r2SCAN + Landauer transport predicts that interstitial O at the asymmetric 61.9° grain boundary (1 -5 5)/(-7 -1 1) (Σ17) in fluorite CoSi2 (site ranked 2 of 77 from the most stable by a learned potential, 0.99 solute atoms per nm²) (remark: this method missed its lab check on pure metals' clean boundaries; may depend on the cell's size; may not be converged) has a specific resistance added to the clean boundary's of 0.22 fΩ m², a specific resistance of 3.19 fΩ m², a mean electron reflection probability (incident from the (1 -5 5) grain) of 71.9 %, a mean electron reflection probability (incident from the (-7 -1 1) grain) of 71.6 % and a Landauer conductance per area of 0.2251 ×10¹⁵ S/m².